Sr2GeO4 (Ama2, #40), La_Sr defect (15-fold site), 1 out of 8 by HSE06 => theoretical widest gap near the Fermi level 2.889 eV, theoretical gap between filled and empty levels 1.257 eV, net spin moment of the cell 1 μB, largest spin moment on one atom 0.167 μB